According to r2SCAN+D3(BJ), C₃H₅Br₅NNb in Pna2₁, #33 (in the C₃H₅Cl₅NNb lattice) has a computed direct band gap of 1.967 eV.
At the r2SCAN+D3(BJ) level, Hf₃Te₂ in I4/mmm, #139 (+0.75% strain applied along the [100] axis) shows a density of states within about 0.2 eV of the Fermi energy of 0.398 states/eV per atom, an energy difference ΔE with respect to the unstrained lattice of 0.368 meV/atom and an applied uniaxial stress (σ > 0 for tension) of 0.700 GPa.
According to r²SCAN, ScInSi₂O₇ in Imma, #74 ((001) biaxial strain, ε = -1%) has an a of 6.518 Å, a unit-cell parameter b of 6.623 Å, a length of lattice vector c of 9.415 Å, a ρ_calc of 5.359 g/cm^3, a ⟨dNN⟩ of 1.843 Å and a shortest Si–X distance (X in the first shell) of 1.764 Å.
According to GLLB-SC, CSe2 in Pnma (at 2 GPa) has a computed band gap Eg of 2.67 eV.
At the GGA-PBEsol level, LiYbAg₂Sb₂ in P3̄m1, #164 ((0001) biaxial strain, ε = -1.5%) (remark: doubtful: the average over energy may be far from the value at the Fermi level itself, and can even change the other way) shows a density of states within about 0.2 eV of the Fermi energy of 1.064 states/eV per atom.
According to AK13, MgK₂SiTeSe₃ in Cm, #8 has an electron effective mass of 0.72 m_0.
At the OFR2 level, FeNi7B4 in Cmm2 (+3% shear strain between [001] and [010]) shows a computed band gap Eg of 0.00 eV.
According to RS-DDH, 4H-germanium carbide (uniaxial ε_[0001] = -4.5%, ε⊥ = 0) has a computed band gap Eg of 2.65 eV.
At the PET-OMat-S (machine-learned potential) level, KHg4Bi3 in P4/mmm (-3% biaxial strain in the (001) plane) shows an energy difference ΔE with respect to the unstrained lattice of 4.750 meV/atom and a direction-averaged in-plane stress σip (positive for tension) of -0.618 GPa.
At the SevenNet-l3i5 (machine-learned potential) level, Ag₂Cu₇ in P3̄1m, #162 shows a Voigt–Reuss–Hill shear modulus of 32.09 GPa, a VRH-averaged elastic modulus E of 89.08 GPa, an elastic stiffness constant C11 of 194.9 GPa, an elastic stiffness constant C12 of 116.8 GPa, an elastic stiffness constant C13 of 92.54 GPa and an elastic stiffness constant C33 of 201.1 GPa.
At the r²SCAN level, Mg₂La₂Sb₂As in I4/mmm, #139 shows a density of states within about 0.2 eV of the Fermi energy of 0.372 states/eV per atom, a Voigt–Reuss–Hill shear modulus of 33.59 GPa, a VRH-averaged elastic modulus E of 83.36 GPa, an elastic stiffness constant C11 of 117.0 GPa, an elastic stiffness constant C12 of 30.94 GPa and an elastic stiffness constant C13 of 19.74 GPa.
According to PET-OMat-S (machine-learned potential), LaRh₂Si₂ in I4/mmm, #139 has a volume of 17.7 Å³/atom.
At the rVV10 level, VSeTe in P3m1, #156 shows a volume of 23.8 Å³/atom.
At the GGA-PBEsol level, La₅AgS₈ in I4̄, #82 ((100) biaxial strain, ε = +0.8%) shows an energy difference ΔE with respect to the unstrained lattice of 0.759 meV/atom and a direction-averaged in-plane stress σip (positive for tension) of 0.904 GPa.
At the GGA-PBEsol level, In4Al3NSb6 in R3m shows a computed band gap Eg of 0.00 eV.
At the r²SCAN level, ordered GaTa₀.₂₅Nb₀.₇₅O₄ in C2, #5 shows an electron effective mass of 1.12 m_0.
According to SCAN+rVV10, a two-dimensional structure of ordered SnSe₀.₇₅Te₀.₂₅ (remark: doubtful) has an electron effective mass of 0.16 m_0.
According to r²SCAN, Pb₂B₂SiO₇ in P4̄2₁m, #113 (in the Ca₂B₂SiO₇ lattice) has a ⟨dNN⟩ of 1.602 Å and an average distance from the Pb site to its 8 nearest neighbors of 2.491 Å.
According to r²SCAN, ordered Mg₀.₂₅Zn₀.₇₅Se in Cc, #9 has an electron effective mass of 0.15 m_0.
At the DFT-LDA level, Hf₂SnS₄Se₂ in P3m1, #156 ((0001) biaxial strain, ε = -0.75%) shows an energy difference ΔE with respect to the unstrained lattice of 1.386 meV/atom and a direction-averaged in-plane stress σip (positive for tension) of -1.283 GPa.
At the HSE level, Zr₃Pd₄Sb₄ in I4̄2m, #121 (remark: doubtful: it includes the strain energy of another functional's geometry) shows a formation energy from the elements of -0.96 eV atom⁻¹.
According to GGA-PBEsol, AgCuAl2S4 in I-42m (at 10 GPa) has a mh* (harmonic average over directions) of 0.538 m_0.
According to HSE, cadmium cyanamide in R3̄m, #166 has a computed band gap Eg of 3.65 eV.
At the r²SCAN level, UCo₄Sn in F4̄3m, #216 (+0.5% strain applied along the [111] axis) shows a density of states within about 0.2 eV of the Fermi energy of 1.085 states/eV per atom, an energy difference ΔE with respect to the unstrained lattice of 0.217 meV/atom and an applied uniaxial stress (σ > 0 for tension) of 1.005 GPa.
According to SCAN+rVV10, HfTi₃CrC₅ in R3m, #160 ((0001) biaxial strain, ε = -2.25%) has a computed band gap Eg of 0.00 eV.
At the DFT-LDA level, Mn2Cr3GaS8 in R-3m (remark: not the ground state; doubtful: the run may have ended in a false, metastable or unconverged electronic or spin state) shows a density of states within about 0.4 eV of the Fermi energy of 1.778 states/eV per atom and a largest local spin magnetic moment μ_spin of 0.000 μ_B.
According to HLE16, K₂Al₃ in I4/mmm, #139 has a mh* (harmonic average over directions) of 0.889 m_0.
At the GGA-PBEsol level, Mn₂Co₅Pt in P4mm, #99 ((110) biaxial strain, ε = +2%) shows a total magnetic moment per atom of 1.92 μB/atom.
According to rSCAN, ordered In₀.₂₅Ga₀.₇₅P₀.₂₅Sb₀.₇₅ in P3m1, #156 has a reflectance (589 nm) of 38.94 %, an index of refraction at 589 nm of 4.210, an optical constant k at λ = 589 nm of 0.661, an index of refraction at 193 nm of 0.984 and an optical constant k at λ = 193 nm of 2.383.
At the GGA-PBEsol level, UPd4Sn in F-43m (remark: doubtful) shows a density of states within about 0.2 eV of the Fermi energy of 1.807 states/eV per atom, an elastic stiffness constant C11 of 213.8 GPa, an elastic stiffness constant C12 of 136.8 GPa, a largest local spin magnetic moment μ_spin of 1.726 μ_B, a ν_VRH of 0.353 and a polycrystalline longitudinal sound velocity of 4.337 km/s.
At the GGA-PBEsol level, MnIr₄Ge₆ in I4̄2m, #121 (in the MnCo₄Ge₆ lattice) shows a total magnetic moment per atom of 0.38 μB/atom.
According to GGA-PBEsol, ordered Zn₀.₇₅Hg₀.₂₅S₀.₇₅Te₀.₁₂₅Se₀.₁₂₅ in Imm2, #44 has a volume of 22.1 Å³/atom.